Simulation summary

| compound | symmetry | theory | remark | theoretical minimum direct band gap [eV] | theoretical band gap including spin-orbit coupling [eV] | theoretical spin-orbit-corrected direct band-gap energy [eV] |
|---|---|---|---|---|---|---|
| K2NdAcTe4 | P2/m | HSE06 | 4f levels left out | 2.17 | 1.86 | 1.88 |